formula  space group  method  volume [Å³/atom]
Co$_3$PdSi$_8$  Pmmm, orthorhombic  GFN1-xTB (tight binding)  14
Mn3Ru3AsP2  P-62m  PET-OMat-S (machine-learned potential)  14